First-principles data

Ta3Mo on amorphous HfSiO4 by r²SCAN (remark: a learned potential made the glass; this method failed a lab check: effective work function on HfO₂) => metal gate effective work function 4.178 eV
largely disordered Ca3Mo on amorphous HfO2 with 4.5 O/nm² between them by r²SCAN (remark: a learned potential made the glass) => vacuum work function of the electrode cleaved from the insulator 2.959 eV